{"compound": "TaMoIr₂", "space_group": "I-4m2, tetragonal", "method": "DFT (PBEsol)", "elastic stiffness c13 [GPa]": 231.3, "elastic stiffness c33 [GPa]": 452.9, "elastic stiffness c44 [GPa]": 176.0, "polycrystalline Poisson's ratio ν (Hill average)": 0.299, "longitudinal wave velocity of the polycrystalline aggregate [km s⁻¹]": 5.291, "polycrystalline shear wave velocity [km s⁻¹]": 2.831}
{"compound": "epsilon-indium monoselenide", "system": "+2.4% uniaxial strain along [0001]", "method": "PET-OMAD-S+D3(BJ) (machine-learned potential)", "volume [Å³/atom]": 28}
{"compound": "hafnium digermanide", "space_group": "Fddd, orthorhombic", "system": "on the lattice of TiGe2", "method": "r2SCAN+SOC", "density of electronic states g(E) within roughly 0.2 eV on either side of the Fermi level [states/eV per atom]": 0.271}
{"compound": "VMnAl", "space_group": "I4mm, tetragonal", "method": "DFT (PBEsol)", "remark": "without LO-TO splitting", "maximum zone-center phonon frequency (no LO-TO splitting) [cm^-1]": 417}
{"compound": "Zr₆NiInGa", "space_group": "P-6, hexagonal", "method": "hybrid DFT (HSE06)", "longitudinal wave velocity of the polycrystalline aggregate [km s⁻¹]": 5.240, "polycrystalline shear wave velocity [km s⁻¹]": 2.917, "elastic Debye temperature θ_D [K]": 352.0}
{"compound": "SrUO4", "space_group": "R-3m", "method": "N12", "static relative permittivity": 22}
{"compound": "ordered CaHg₀.₅Zn₀.₅S₂", "space_group": "R3m, rhombohedral", "method": "DFT-LDA", "E_form [eV atom⁻¹]": -1.2}
{"compound": "Ni₂PdGe", "space_group": "P4/mmm, tetragonal", "method": "r2SCAN+rVV10", "volume [Å³/atom]": 12}
{"compound": "Cu₂HgSnTeSe₃", "space_group": "Cm, monoclinic", "method": "optPBE-vdW", "ΔH_mix relative to Cu₂HgSnTe₄ (I-42m) and Cu₂HgSnSe₄ (I-42m) [meV atom⁻¹]": 6.508}
{"compound": "Heusler NbNi₂Sn", "method": "hybrid DFT (HSE06)", "E_form [eV atom⁻¹]": -0.3}
{"compound": "TiV₃O₆", "space_group": "R3, rhombohedral", "method": "hybrid DFT (HSE06)", "largest atomic spin magnetic moment [Bohr magnetons]": 2.114}
{"compound": "ScRuCo₂C", "space_group": "P4/mmm, tetragonal", "system": "+2% biaxial strain in the (001) plane", "method": "DFT (r2SCAN)", "density of electronic states g(E) within roughly 0.2 eV on either side of the Fermi level [states/eV per atom]": 0.382, "spin polarization near E_F [%]": -10.88, "largest atomic spin magnetic moment [Bohr magnetons]": 1.137, "strain energy per atom [meV atom⁻¹]": 11.97, "average in-plane stress (σ_xx + σ_yy)/2 (tensile > 0) [GPa]": 7.916}